First-principles data

Crystal  Space group  Theory  Result
AlAu  P2<sub>1</sub>/m, #11  GGA-PBEsol  smallest principal value of the phonon-limited resistivity tensor at 300 K 7.13 μΩ-cm; maximum-to-minimum directional resistivity ratio 2.24; ρ<sub>ph</sub>(77 K) from Ziman's resistivity formula 2.12 μΩ-cm; phonon-limited temperature coefficient of resistivity α (300 K) 0.354 % per K; τ<sub>Drude</sub>(300 K) 11.5 fs; plasma frequency (PBEsol) 6.32 eV
Be<sub>2</sub>Ni<sub>7</sub>Dy<sub>3</sub>  R-3m, #166  r²SCAN  smallest principal value of the phonon-limited resistivity tensor at 300 K 14.63 μΩ-cm
CuAsSe  Pmn21  GGA-PBEsol  smallest principal value of the phonon-limited resistivity tensor at 300 K 26.11 μΩ-cm; maximum-to-minimum directional resistivity ratio 1.74; ρ<sub>ph</sub>(77 K) from Ziman's resistivity formula 5.85 μΩ-cm; phonon-limited temperature coefficient of resistivity α (300 K) 0.352 % per K; τ<sub>Drude</sub>(300 K) 10.2 fs; plasma frequency (PBEsol) 3.89 eV
ScRh6SiP3  P-6  GGA-PBEsol  smallest principal value of the phonon-limited resistivity tensor at 300 K 101.01 μΩ-cm; maximum-to-minimum directional resistivity ratio 1.04; ρ<sub>ph</sub>(77 K) from Ziman's resistivity formula 16.12 μΩ-cm; phonon-limited temperature coefficient of resistivity α (300 K) 0.370 % per K; τ<sub>Drude</sub>(300 K) 7.4 fs; plasma frequency (PBEsol) 2.52 eV
Zr<sub>4</sub>ScN<sub>5</sub>  I4/m, #87  GGA-PBEsol  smallest principal value of the phonon-limited resistivity tensor at 300 K 10.75 μΩ-cm; maximum-to-minimum directional resistivity ratio 1.23; ρ<sub>ph</sub>(77 K) from Ziman's resistivity formula 0.84 μΩ-cm; phonon-limited temperature coefficient of resistivity α (300 K) 0.456 % per K; τ<sub>Drude</sub>(300 K) 7.4 fs; plasma frequency (PBEsol) 7.35 eV
ZnLaC  C2/m, #12  GGA-PBEsol  smallest principal value of the phonon-limited resistivity tensor at 300 K 54.97 μΩ-cm; maximum-to-minimum directional resistivity ratio 2.11; ρ<sub>ph</sub>(77 K) from Ziman's resistivity formula 11.71 μΩ-cm; phonon-limited temperature coefficient of resistivity α (300 K) 0.369 % per K; τ<sub>Drude</sub>(300 K) 5.8 fs; plasma frequency (PBEsol) 3.54 eV
Sc<sub>6</sub>GeS<sub>5</sub>  C2/m, #12  r²SCAN  smallest principal value of the phonon-limited resistivity tensor at 300 K 23.87 μΩ-cm
Cu<sub>4</sub>Ho<sub>3</sub>Ge<sub>4</sub>  Immm, #71  r²SCAN  smallest principal value of the phonon-limited resistivity tensor at 300 K 13.57 μΩ-cm